crystal, symmetry, system, method, remark, result
wurtzite GaN with Ca on 8.33% of the cation sites and Hf on 8.33% of the cation sites, -, "stress-free, one quasi-random Ga40Ca4Hf4N48 cell", DFT-LDA, not checked against measurements, "thickness-extensional coupling factor squared, k_t² 4.0 %"
α-quartz SiO2, "P3_221, #154", "Pd_Si, overall spin moment 1 μB when the defect charge is +1, 2 μB when it is 0", HISS, the spin is unsure; a lower state was found; this method missed its lab check, (+1/0) defect level above the top of the valence band 1.16 eV; (+1/0) defect level below the bottom of the conduction band 7.82 eV
dissociation of adsorbed N2H4 into 2 adsorbed NH2 on Rh(111) at an acac precoverage of 1.3 nm⁻², -, "1.57 nm² cell, acac: acetylacetonate", RPBE//rev-vdW-DF2, the clean surface's cell may differ in width, ΔETS relative to the clean surface (gas-phase reference for both) -0.03 eV
cubic Al, "Fm-3m, #225", "random substitution of aluminum by silicon, concentration of 2.9 per 100 host sites", GGA-PBEsol, -, "root mean square deviation (RMSD) of atomic positions from the lattice sites 0.02 angstrom; largest principal strain against the perfect crystal at equal volume (in any cell, uncertain by up to 2 points) 1.7 %"